CdTe in F-43m, in hydrostatic tension
functional: r²SCAN
stiffness of the softest long-wavelength acoustic mode at 8% mean linear strain: 9.7 GPa
stiffness of the softest long-wavelength acoustic mode at 10% mean linear strain: 6.0 GPa

cubic PtAl2 in No. 225, CaF2-type, tensile loading along [111] at a fixed hydrostatic tensile stress of 2 GPa, remaining stresses relaxed, σ and ε referenced to the hydrostatic state
functional: r²SCAN
ρv² of the slowest elastic wave at 15% elongation: 2.9 GPa